We ran Boltzmann equation in r2SCAN, with Li's mass set to 23 on Li8TiS6 [P63cm] (temperature: 300, mass of: Li, mass: 23.0) and found that its share of the lattice thermal conductivity that is tunnelling between modes at 300 K by the Boltzmann equation in r2SCAN, with one element's mass changed is 14.62 %, its share of the heat-carrying phonons' scattering that is by four-phonon collisions at 300 K by the Boltzmann equation in r2SCAN, with one element's mass changed is 7.4 %, its free path beyond which half of the heat is carried at 300 K by the Boltzmann equation in r2SCAN, with one element's mass changed is 30.5 nm, its lattice thermal conductivity along a at 300 K by the Boltzmann equation in r2SCAN, with one element's mass changed is 2.34 W/(m K), its lattice thermal conductivity along b at 300 K by the Boltzmann equation in r2SCAN, with one element's mass changed is 2.34 W/(m K) and its lattice thermal conductivity along c at 300 K by the Boltzmann equation in r2SCAN, with one element's mass changed is 2.34 W/(m K).